Simulation summary

orthorhombic-I ZrO2 (Pbca), at 300 K by DFT (r2SCAN) -> intragranular κ<sub>lat</sub> along the a axis (grain size 100 nm) 7.3 W/m-K, b-axis lattice thermal conductivity of a single 100 nm grain 7.0 W/m-K, single-grain lattice thermal conductivity κ<sub>l</sub> (c axis, 100 nm grain) 5.2 W/m-K
ordered Mg<sub>0.75</sub>Zn<sub>0.25</sub>S (P-43m) by DFT (r2SCAN) -> rms atomic displacement of magnesium per Cartesian direction at 0 K 0.059 angstrom, rms atomic displacement of zinc per Cartesian direction at 0 K 0.049 angstrom, rms atomic displacement of sulfur per Cartesian direction at 0 K 0.053 angstrom
zincospiroffite (O<sub>8</sub>Te<sub>3</sub>Zn<sub>2</sub>) by DFT (r2SCAN) -> frequency of the highest polar LO mode 761 cm⁻¹
Sr6YAl(BO3)6 (R-3), at 300 K by DFT (r2SCAN) -> upper cut-off frequency enclosing 50% of the integrated spectral thermal conductivity κ(ω) for 100 nm grains 59 cm⁻¹, upper cut-off frequency enclosing 90% of the integrated spectral thermal conductivity κ(ω) for 100 nm grains 164 cm⁻¹
GaSe2 (P1) by HSE06 with spin–orbit coupling -> n<sub>i</sub> at 900 K 7.3e+15 cm⁻³
AsMgNa (P4/nmm) by r²SCAN with spin–orbit coupling -> intrinsic σ/τ along the a axis at 900 K 0.00037 ×10¹⁸ per Ω m s, undoped electrical conductivity over relaxation time along the c axis at 900 K 0.00016 ×10¹⁸ per Ω m s
GeOSe<sub>2</sub>Sr (P2<sub>1</sub>2<sub>1</sub>2<sub>1</sub>) by DFT (r2SCAN) -> average second-order on-site IFC of Sr atoms 64 N/m, average second-order on-site IFC of Ge atoms 366 N/m, average second-order on-site IFC of O atoms 256 N/m, average second-order on-site IFC of Se atoms 106 N/m
olivine-type AsLiNiO<sub>4</sub> by r²SCAN+U -> computed bandgap 3.9 eV